the reaction WO2Cl2* + B* → WO2Cl* + BCl* on W(110) by rev-vdW-DF2 -> W-Cl bond length in the transition state (breaking bond) 2.96 Å, r(Cl···B) of the newly forming bond in the transition structure 2.28 Å, ν_imag of the transition state (magnitude, slab frozen) 205 cm⁻¹, net adsorbate charge at the transition state from Bader analysis -1.97 e, ZPVE correction to the forward barrier height -0.01 eV